Calculated properties

Ba3SrCa2F6 in C2/m was studied in r²SCAN+SOC, where its energy of mixing from BaCaF2 and BaSrF2 in the R-3m structure equals 1.923 meV/atom.

Within HSE06, Ba3Sr2CaF6 in C2/m is found to have an energy of mixing from BaCaF2 and BaSrF2 in the R-3m structure of 1.238 meV/atom.